Simulation summary

Crystal & System & Method & Remark & k$_B$ T² d ln k$_{des}$/dT for molecular desorption at 250 °C [eV] & lg(k$_{des}$/s⁻¹), molecular desorption, T = 150 °C & lg(k$_{des}$/s⁻¹), molecular desorption, T = 250 °C & lg(k$_{des}$/s⁻¹), molecular desorption, T = 350 °C & lg(k$_{des}$/s⁻¹), molecular desorption, T = 450 °C \\
\hline
a-HfO$_2$ with a surface OH coverage of 6.7 per nm² & bis(ethylbenzene)molybdenum adsorbed, 1.19 nm² cell & transition-state theory on ωB97M-V//r2SCAN+rVV10 & not checked against measurements; crowded by its periodic images; one patch of a glass that a learned potential made & 1.42 & 0.9 & 4.1 & 6.3 & 7.9 \\